Computed values

compound & symmetry & case & theory & remark & result \\
\hline
YB$_{6}$ & Pm$\bar{3}$m, #221 & substitutional Er on the Y site (ErY), 12.5% Er doping & DFT-LDA & - & average DOS within approximately ±0.4 eV of the Fermi level 0.237 states/eV per atom; spin polarization around the Fermi energy -51.13 %; net μ$_{spin}$ per cell 2.296 Bohr magnetons; maximum atom-resolved spin moment 2.265 Bohr magnetons \\
FeSi-type AlPt & - & - & DFT (PBE) & doubtful & average DOS within approximately ±0.4 eV of the Fermi level 0.172 states/eV per atom \\